DFT results

| compound | symmetry | system | method | remark | result |
|---|---|---|---|---|---|
| Ta4N5 | I4/m | interstitial Zn | RPBE on r2SCAN geometries | not checked against measurements | solution energy of Zn relative to bulk Zn 2.59 eV |
| polar orthorhombic (Pca21) HfO<sub>2</sub> with Ca on 6.25% of the cation sites and compensating vacancies on 3.12% of the O sites | - | (111) film, in-plane biaxial strain 0%, a single quasi-random Hf<sub>30</sub>Ca<sub>2</sub>O<sub>62</sub> configuration, best (lowest) unconstrained path found for reversing P in 32 f.u. | r2SCAN | not checked against measurements | polarisation switching barrier 32.9 meV per formula unit |
| 5-fold site on the ScF<sub>3</sub>(100) surface | - | reaction Sc* + 3 F* + H2O(g) → Sc vacancy + ScF2(OH)(g) + HF(g) at a top Sc atom (originally bonded to 5 F), surface unit cell of 1.62 nm² | HSE06-D3(BJ)//r2SCAN+rVV10 | r2SCAN+rVV10 missed its lab check on which materials etch; includes a rearrangement of the surface; the vacancy's form may be peculiar to r2SCAN+rVV10 | overall reaction energy, normalized per atom removed 6.40 eV |
| ZnO | - | Re<sub>Zn</sub> center, charge +2, spin 3/2, about Cs symmetry, nucleus: O with 1 Re at 1.98 Å and 3 Zn at 1.99 to 2.09 Å, 1.98 Å from the atom with the most spin, mean of 2 alike | HSE06 | - | l = 1 component of the spin population in the atom's PAW sphere 0.074 electrons |
| rhombohedral LaAlO<sub>3</sub> | - | Sb<sub>Al</sub> center, net magnetization 0 μB (q = +2), 1 μB (q = +1) | r2SCAN | one charge is never the lowest (negative U); this method missed its lab check | (2+/+) double donor level above the valence band 4.16 eV; (2+/+) double donor level below the conduction band 0.23 eV |
| the aqueous equilibrium [Sn(C6H4O2)(H2O)2] + C6H4O2²⁻ ⇌ [Sn(C6H4O2)2]²⁻ + 2 H2O | - | ligand, in any protonation state: catecholate | r2SCAN-D4/SMD//B3LYP-D4 with 12 explicit outer waters | the same calculation in ωB97M-V/SMD missed its lab check; the method's mean absolute error on like measurements is 2.9 log units | log10 K<sub>assoc</sub> at T = 25 °C 8.4 |
| uncovered GaN(10-10) | - | band of the antisymmetric deformation of CH3 bonded to N (mixed with the umbrella of CH3 bonded to N; 17 modes per cell) at the reacting site after the step Hf(NMe2)4 → Hf(NMe2)3* + NMe2*, 1.0 nm² supercell | r2SCAN+rVV10 | the product may have lower forms | intensity-weighted mean harmonic frequency 1470 cm^-1; harmonic band position after H → D exchange 1061 cm^-1 |
| amorphous GaZnO_x (Ga/Zn = 2/1) | - | Ga atom (bonded to 4 O; 3.12 Å from the defect) at interstitial H (charge -1; as a hydroxyl; nearest metals Ga at 2.4 Å, Ga at 2.6 Å, Ga at 2.9 Å, Zn at 3.0 Å and Ga at 3.1 Å) | LAK on r2SCAN geometries | such values missed their lab check; a learned potential made the glass; metals trap two of the electrons; the sign means little, as η is near 1 | ⁷¹Ga QCC (C_Q) 15.6 MHz |
| unsupported (100) nanosheet of 7 cation layers taken from cubic rock-salt MgO (Fm-3m) | - | bare 3×3 supercell of 79 Å² with 1 Ba substituting for Mg, dopants at mid-film | r2SCAN+rVV10 | not checked against measurements | mean doping-induced bond-vector change in cation layer 1 from the surface, averaged over both faces 0.01 angstrom; mean doping-induced bond-vector change in cation layer 2 from the surface, averaged over both faces 0.03 angstrom; mean doping-induced bond-vector change in cation layer 3 from the surface, averaged over both faces 0.07 angstrom; mean doping-induced bond-vector change in cation layer 4 from the surface, averaged over both faces 0.13 angstrom |
| amorphous InZnO_x (In/Zn = 1/1) | - | In atom (with a share of the trapped electrons; neighbours O at 2.07, 2.10 and 2.19 Å; nearest metal In at 2.92 Å; 1.41 Å from the defect) at an O vacancy (charge 0; the missing O was bonded to 4 In; nearest metals In at 1.4 Å, In at 2.0 Å, In at 2.4 Å, In at 2.5 Å and Zn at 3.3 Å) | r2SCAN | a learned potential made the glass | change in s-orbital occupation in the atomic sphere relative to the same atom in the defect-free structure 0.13 |
| SrF<sub>2</sub>(111) surface | - | reaction Sr(CF3COO)* + F* + CF3COOH(g) → Sr(CF3COO)2* + HF(g) at a top Sr atom (originally bonded to 7 F), surface unit cell of 1.29 nm² | r2SCAN+rVV10 | not checked against measurements | reaction energy of the ligand's uptake -0.18 eV |
| 4H-SiC | - | complex formed by vanadium on the Si site and a C-site vacancy, C(h) and Si(h) sites, total moment 0 μB at q = -1 and 1 μB at q = -2, metastable geometry at q = -2 | r2SCAN | such energies were too low in their lab check | vertical excitation energy from the defect level to the CBM, initial charge state -2 0.42 eV; E<sub>em</sub> for hole capture at q = -2 (vertical, if radiative) 2.19 eV |
| Si<sub>2</sub>H<sub>6</sub>* → SiH<sub>3</sub>SiH<sub>2</sub>* + H* on Cl-precovered, Si-terminated NiSi<sub>2</sub>(111) (9.5 Cl/nm²) | - | 1.15 nm² surface supercell | r2SCAN+rVV10//rev-vdW-DF2 | the same calculation in rev-vdW-DF2 missed its lab check on clean surfaces' barriers; the surface itself rearranges; the layer rearranges into a higher form than its reference, and a lower one may exist; it binds differently on the clean surface | ΔΔE_TS (covered − clean, each vs. gas phase) 1.16 eV |
| COH* dissociation into OH* and C* on the Si/Ti-terminated Ti<sub>5</sub>Si<sub>3</sub>(0001) surface | - | - | rev-vdW-DF2 | not checked against measurements; the program warned about an electronic state; an adsorbed atom has sunk below the surface | reaction energy relative to isolated adsorbed species, without coadsorbate interactions -4.66 eV |
| interstitial C near the interface of SiO2 on 4H-SiC(11-20) | - | 4.7 Å into the amorphous SiO2 from interface 1, bonded to 2 O + 1 Si at charge +2, bonded to 1 O + 2 Si at charge -2 | HISS | one site in one model; includes a wider rearrangement of the stack; not converged with the cell's size; its depth differs with its charge; the same calculation in HSE06 missed its lab check | ε(0/-1) − E<sub>VBM</sub>, 4H-SiC 2.71 eV |
| gaseous GaC6H13O3 in the saturated vapor over solid Ga2(C4H7O3)2(Me)4 (C4H7O3 has SMILES COC(=O)C(C)[O-]) | - | molecular lattice, space group P21, primitive-cell Z = 2 | r2SCAN+rVV10//rev-vdW-DF2 | the same calculation in rev-vdW-DF2 missed its lab check on differences between like compounds; melting and decomposition are ignored | mole fraction in the saturated vapor at a total pressure of 1 Torr 0.024 |